Computed values

Formula; Space group; Functional; Maximum local moment m_max [μ_B]; Saturation magnetisation μ_0M_s [T]; Energy of the lowest non-ferromagnetic order relative to the ferromagnetic state [meV per magnetic atom]
NiCr2O7; P2_1/c, #14; r²SCAN+U; 1.67; 0.00; -1